Calculated properties

monoclinic B1 Co1 Mn1 O5 in No. 14 was studied in r2SCAN, where its enthalpy of formation equals -1.92 eV atom⁻¹.
monoclinic Co2 F7 Ga1 in No. 15 was studied in r2SCAN+U, where its enthalpy of formation equals -2.56 eV atom⁻¹.
Within r2SCAN+rVV10, triclinic Bi2 Mo1 O5 in No. 1 is found to have an enthalpy of formation of -1.67 eV atom⁻¹.
Within r2SCAN+U+rVV10, triclinic B4 Fe3 In1 O16 Pb4 in No. 2 is found to have an enthalpy of formation of -1.99 eV atom⁻¹.
Within r2SCAN, Ni3Sn in P63/mmc is found to have an enthalpy of formation of -0.13 eV atom⁻¹. Experiment gives Ni3Sn (P63/mmc) a formation enthalpy of -24.6 kcal/mol (MgCd3 type, 298 K).
Within r2SCAN, monoclinic C1 Sn2 in No. 12 is found to have an enthalpy of formation of 0.14 eV atom⁻¹.
InVO3 in R3c was studied in r2SCAN+U, where its enthalpy of formation equals -2.18 eV atom⁻¹.
Within r2SCAN, tetragonal F4 S2 Sr1 Y2 in No. 139 is found to have an enthalpy of formation of -3.62 eV atom⁻¹.
triclinic Li4 Mo12 S16 Ti1 in No. 2 was studied in r2SCAN, where its enthalpy of formation equals -1.00 eV atom⁻¹.
Within r2SCAN, tetragonal Ag1 Cu2 O4 in No. 88 is found to have an enthalpy of formation of -0.46 eV atom⁻¹.
monoclinic La1 Mg1 N3 Ni1 in No. 11 was studied in r2SCAN, where its enthalpy of formation equals -0.62 eV atom⁻¹.
rhombohedral C3 Mn3 V2 in No. 166 (non-spin-polarized) was studied in r2SCAN, where its enthalpy of formation equals -0.03 eV atom⁻¹.